DFT results

Ti-doped monoclinic ZrO₂ (P21/c) with 6.25% of cation sites substituted, coherent with the (001) plane of the polar phase at -1% biaxial strain, in its own most stable orientation, one SQS supercell (Zr₃₀Ti₂O₆₄)
functional: r2SCAN+rVV10
effective coordination number of Ti: 5.9
mean bond length of Ti: 2.009 Å
effective coordination number of Zr: 6.7
mean bond length of Zr: 2.131 Å
effective coordination number of O: 3.4
mean bond length of O: 2.122 Å

the reaction CH3CN* → CH2CN* + H* on Ni/Si-terminated NiSi(111)
functional: rev-vdW-DF2
remark: not checked against measurements
reaction energy (each species adsorbed separately): -0.12 eV

gaseous SiF2(OEt)⁻, singlet, anion of: ethoxodifluorosilicon
functional: ωB97X-D3(BJ)
Hirshfeld charge on the Si atom: -0.03 e
Hirshfeld charge on each F atom: -0.30 e
Hirshfeld charge on the ethoxo ligand: -0.36 e

wurtzite-structure AlN containing 12.5 at.% magnesium and 4.17 at.% tungsten relative to total cations, fully relaxed, single Al₄₀Mg₆W₂N₄₈ SQS
functional: GGA-PBEsol
longitudinal sound speed along c at open circuit: 9.17 km/s

Rh [Fm-3m], C-C pair (interstitial C), 108-site supercell
functional: PBEsol on rescaled r2SCAN geometries
remark: not checked against measurements
binding energy (of the most stable configuration found, positive if they attract): -0.031 eV

amorphous In-Zn-O with In:Zn = 1:1, random O atom, pristine structure
functional: r2SCAN with half a core hole
remark: such values missed their lab check; a learned potential made the glass
onset of the O K-edge absorption (where the cross-section reaches 0.25 Mb, with 1 eV broadening, calibrated to ZnO's measured peak, mean over the 4 sites where it's bonded to 4 In): 531.09 eV
onset of the O K-edge absorption (where the cross-section reaches 0.25 Mb, with 1 eV broadening, calibrated to ZnO's measured peak, mean over the 4 sites where it's bonded to 1 In and 3 Zn): 531.90 eV
centroid of the O K-edge absorption (over 528 to 548 eV, with 1 eV broadening, calibrated to ZnO's measured peak, mean over 32 sites): 538.44 eV
centroid of the O K-edge absorption (over 528 to 548 eV, with 1 eV broadening, calibrated to ZnO's measured peak, lowest of 32 sites): 537.55 eV
centroid of the O K-edge absorption (over 528 to 548 eV, with 1 eV broadening, calibrated to ZnO's measured peak, highest of 32 sites): 538.90 eV
scatter (1σ) of the centroid of the O K-edge absorption (over 32 sites): 0.33 eV

B20 CoSi [P213]
functional: RPA@PBEsol//rev-vdW-DF2
remark: not checked against measurements; counts from a ferromagnet, for which the RPA is doubtful
formation energy: -0.50 eV per atom
experiment: formation enthalpy = -100 kJ/mol, or -0.52 eV/atom (298 K)

dissociative attachment process e + ZrCl₃I → Cl + ZrCl₂I⁻ in the gas phase
functional: B2GP-PLYP-D3(BJ)//ωB97X-D3(BJ)
remark: not checked against measurements; a ground state's spin is unsure
thermochemical threshold energy at 0 K: 3.48 eV

gas-phase reaction AlH3(NMe3) + HF → AlH2F(NMe3) + H2
functional: PBE0-D3(BJ)
reaction enthalpy at 298 K: -172.6 kJ/mol
reaction entropy at 298 K and 1 bar: -15 J/(mol K)

bare Ru(0001), reaction Ru(tmm)(CO)3 → C7H5O3Ru* + H* (by C-H scission; Ru(tmm)(CO)3 = tricarbonyl(trimethylenemethane)ruthenium) at a full inhibitor layer of 1,2,4-triazole (bound by triazole → C2H3N3*; 3.8 per nm²), less one molecule per cell,, 1.57 nm² cell
functional: r2SCAN+rVV10
remark: the inhibitors move aside, over an unknown barrier
Bader charge of the reacting Ru atom at the transition state: 0.14 e
Bader charge of the reacting C atom at the transition state: -0.34 e
Bader charge of the reacting H atom at the transition state: -0.04 e

amorphous SiO₂ surface with an OH density of 4.1 nm⁻², reaction [C6H4N3]* + Ru(EtCp)2 → EtCp* + [C6H4N3]Ru(EtCp) (Ru(EtCp)2 = bis(ethylcyclopentadienyl)ruthenium) at a full inhibitor layer of benzotriazole (bound by benzotriazole + OH* → C6H4N3* + H2O; 2.1 per nm²), lateral cell area: 1.45 nm²
functional: optB88-vdW//r2SCAN+rVV10
remark: not checked against measurements; one patch of a glass that a learned potential made; the slab has a lower form
reaction energy (from the separated reactants to the separated products): 2.65 eV

gas-phase reaction ZrCp2Cl2 + NH3 → ZrCpCl2(NH2) + CpH
functional: transition-state theory on CCSD(T)//PBE0-D3(BJ)
remark: not checked against measurements; the barrier from the reactants' complex may be much higher
log10 of the rate per molecule in s⁻¹ under 100 Pa of the co-reactant (200 °C): -13.8
log10 of the rate per molecule in s⁻¹ under 100 Pa of the co-reactant (300 °C): -10.9
log10 of the rate per molecule in s⁻¹ under 100 Pa of the co-reactant (400 °C): -8.9

gas-phase reaction InH2(NiPr2) → InH3 + iPrN=CMe2
functional: transition-state theory on PBE0-D3(BJ)
remark: not checked against measurements
log10 of the high-pressure rate constant in s⁻¹ (200 °C): -0.1
log10 of the high-pressure rate constant in s⁻¹ (300 °C): 2.3
log10 of the high-pressure rate constant in s⁻¹ (400 °C): 3.9

excess Rh atom in non-crystalline HfO₂, EF − E_VBM = Eg/2
functional: DD-PBE0 on r2SCAN geometries
remark: not checked against measurements; a learned potential made the glass
most stable charge state: 1 e

selenium-doped GaAs (F-43m) with a dopant concentration of 6.9×10²⁰ atoms/cm³ (3.12% of the arsenic replaced), periodically repeated neutral dopants, lattice constants fixed at the undoped r2SCAN values, no SOC
functional: r²SCAN
remark: not checked against measurements
Fermi level above the conduction band edge (undoped host with as many electrons in rigid bands): 0.747 eV
density of states at the Fermi level (undoped host with as many electrons in rigid bands): 3.3e+21 per eV per cm³

HfF₄ (100) surface, ligand transfer F* + BBr3 → Br* + BFBr2, which hands Br to a top Hf atom (originally bonded to 6 F), lateral cell area of 1.52 nm²
functional: RPBE//r2SCAN+rVV10
remark: not checked against measurements
adsorption energy before reaction (negative if bound): 0.81 eV
reaction energy (from the separated reactants to the separated products): -0.21 eV
reaction energy (from the separated reactants to the adsorbed products, before desorption): 0.68 eV
desorption energy of the gaseous product: -0.89 eV

an SnS-type monolayer of SnSe, at +2% biaxial strain, relaxed from a polar start
functional: r²SCAN
remark: not checked against measurements
lattice constant along the armchair axis: 4.701 Å
lattice constant along the zigzag axis: 4.241 Å
thickness between its outer atomic planes: 2.89 Å
polar displacement of the metals along the armchair axis: 0.514 Å
in-plane 2D polarization: 357 pC/m
effective charge of a metal atom over its polar displacement: 4.3 e

B2 ScAg [Pm-3m], r2SCAN structure
functional: LAK + Boltzmann transport with a constant mean free path
remark: not checked against measurements
transverse orbital magnetoresistance Δρ/ρ (averaged over three axes, with field times mean free path at 100 T nm): 1.0 %
transverse orbital magnetoresistance Δρ/ρ (averaged over three axes, with field times mean free path at 1000 T nm): 21 %
longitudinal orbital magnetoresistance Δρ/ρ (averaged over three axes, with field times mean free path at 100 T nm): 0.28 %
longitudinal orbital magnetoresistance Δρ/ρ (averaged over three axes, with field times mean free path at 1000 T nm): 5.5 %

free-standing 2H-MoS₂ monolayer with P replacing one S atom and a neighbouring S atom missing from the same plane
functional: r2SCAN+rVV10
remark: such values missed their lab check
transition level above valence band (-1/-2): 2.45 eV
transition level below conduction band (-1/-2): -0.68 eV
transition level relative to the vacuum level (-1/-2): -3.71 eV

rutile GeO2 [P42/mnm], N on O's site next to N on O's site, charge +2
functional: r²SCAN
Bader charge of O (one atom 2.6 Å from the defect's centre): -1.30 e
Bader charge of O (one atom 2.7 Å from the defect's centre): -1.29 e
Bader charge of Ge (one atom 2.9 Å from the defect's centre): 2.52 e
Bader charge of O (mean over 3 atoms 3.2 Å from the defect's centre): -1.28 e
Bader charge of Ge (one atom 3.2 Å from the defect's centre): 2.52 e
Bader charge of O (one atom 3.5 Å from the defect's centre): -1.27 e

La-substituted wurtzite AlN (33.3% cation-site substitution), Al₃₂La₁₆N₄₈ SQS (one configuration), (0001) film strained biaxially by -2%, homogeneous +P to -P or reverse switching through the layered hexagonal structure
functional: HSE06 on r2SCAN+rVV10 geometries
remark: not checked against measurements; the saddle didn't fully converge
switching barrier: 299.9 meV per formula unit

amorphous In-Ga oxide (In:Ga = 3:1), O atom (bonded to 2 In and 1 Ga at 1.85 to 2.18 Å), defect-free, quenched sample 1
functional: r²SCAN
remark: such values missed their lab check; a learned potential made the glass
quadrupole coupling C_Q of ¹⁷O: 5.53 MHz
field-gradient asymmetry η: 0.66

free pair of neutral germanium and niobium atoms, most stable electronic state found, plus sign indicates excess positive charge on the Nb side
functional: scalar-relativistic r2SCAN
dipole moment (2.2 Å apart): 2.67 D

F-doped silicon oxide (SiOF) with 7 at.% F (amorphous Si₃₆F₈O₆₈ model), reaction Si-O + NH3 → Si-NH2 + H-O of one molecule with one Si-O bond, scission of a representative 1.62 Å bond, with 4 O around the attacked silicon and 2 Si subtending 141° at the leaving oxygen
functional: PBE0-D3(BJ) on r2SCAN+rVV10 geometries
remark: not checked against measurements; the glass is a bond-switching model
energy of the molecule beside the bond before it reacts (relative to the free gas and the empty glass): -0.40 eV